## Pb3AsPO8 (R3m, rhombohedral), at 8 GPa
vdW-DF-C09 results
m_e*: 0.56 m_0

## Sn4S5Se3 (Cm), -3% uniaxial strain along [010]
PBE+D3(BJ) results
m_e*: 0.35 m_0

## Cs2CuInCl6 (P-3m1, trigonal)
DFT-LDA results
m_e*: 0.59 m_0

## Ba2ZrTiO6 (Amm2, orthorhombic), ε_biax = -3% in the (001) plane
rev-vdW-DF2 results
m_e*: 0.61 m_0

## RbScHf2O6 (Amm2, orthorhombic)
DFT (PBE) results
remark: doubtful
m_e*: 1.91 m_0

## AuGaBr4 (C2/m), on the lattice of AuInBr4
DFT-LDA results
remark: doubtful: the gap is so narrow that the bands may be inverted
m_e*: 0.35 m_0

## Sr2HfTiO6 (I4/m, tetragonal), under uniaxial strain of -1% in the [110] direction
DFT (PBE) results
remark: doubtful
m_e*: 0.82 m_0

## CSi2O6 (C2, monoclinic)
DFT (PBEsol) results
m_e*: 0.53 m_0

## PbZrO3 (P4mm), -1% biaxial strain in the (001) plane
r²SCAN+rVV10 results
m_e*: 0.33 m_0

## Pb2TiSnO6 (Fm-3m)
LDA (VWN) results
m_e*: 0.28 m_0

## NaLiS2 (P-6m2, hexagonal)
TPSS results
m_e*: 0.58 m_0

## HfTiZr2S8 (C222, orthorhombic), ε_biax = +1.5% in the (100) plane
GFN1-xTB (tight binding) results
remark: doubtful
m_e*: 4.71 m_0